First-principles data

reconstructed amorphous SiO<sub>2</sub> surface with free OH, with 5.5 HF/nm² added, recoil ejection of H from the surface, kick along the outward normal to the H atom and not to its ligands, which has 1 H-F bond to the surface or its ligands and lies 2.42 Å below the highest atom, 1.45 nm² cell at 0 K, one trajectory after a recoil of 6.378 eV, the departing fragment being the kicked atoms with any ligands that hung on them, less any that have broken away by r2SCAN molecular dynamics (remark: a learned potential made the glass) → normal-component kinetic energy of the leaving fragment at 35.71 fs 0.17 eV
initially bare amorphous InGaZnO4, then modified (added HCl: 7.7 per nm²), recoil ejection of GaCl from the surface, kick along the outward normal to the group GaCl as a whole with ligands that it shared with its neighbours, which has 3 Ga-O, 1 Ga-Cl and 1 Cl-Zn bonds to the surface and whose Ga lies 4.11 Å below the highest atom, 1.16 nm² cell at 0 K, one trajectory after a recoil of 12.54 eV, the departing fragment being the kicked atoms with any ligands that hung on them, less any that have broken away by r2SCAN molecular dynamics (remark: may be off, as the trajectory didn't conserve energy well; a learned potential made the glass) → normal-component kinetic energy of the leaving fragment at 380.26 fs 0.24 eV, normal-component kinetic energy of the leaving fragment at 441.58 fs 0.45 eV